Computed values

Task: estimate the GGA-PBEsol result for FSe2Ta (Imma).
Answer: bulk elastic modulus 82 GPa

Task: estimate the r²SCAN result for BaHPSr (P63mc).
Answer: D_calc 3.688 g/cm3, mean NN distance 2.731 angstrom, lattice constant a 5.051 angstrom, c lattice constant 10.47 angstrom and mean first-shell distance at the Sr site 2.516 angstrom

Task: estimate the revTPSS result for CGe2Si4Sn (Cm) (remark: doubtful: it includes the strain energy of another functional's geometry).
Answer: mixing energy relative to Si2GeSn and Si2GeC in the Cm structure 138.7 meV per atom

Task: estimate the SCAN result for Al4LiY (P-3m1).
Answer: formation enthalpy -0.31 eV per atom

Q: What does GGA-PBEsol give for KAlSbH (R3m) (+2% biaxial strain in the (0001) plane, other dimensions held)?
A: The ε(0) is 10.8.

Task: estimate the HSE result for AlSbO4 (aluminum antimonate) (Cmcm).
Answer: computed minimum vertical band gap 3.245 eV

Q: What does HSE give for CuGaPdZn (F-43m)?
A: The density of states N(E) averaged over approximately EF ± 0.2 eV is 0.229 states/eV per atom and the average Fermi velocity is 14.08 10⁵ m/s.

Task: estimate the r²SCAN result for LaSc2LuO6 (P3m1) (on the lattice of LaY2LuO6).
Answer: computed band-gap energy 3.65 eV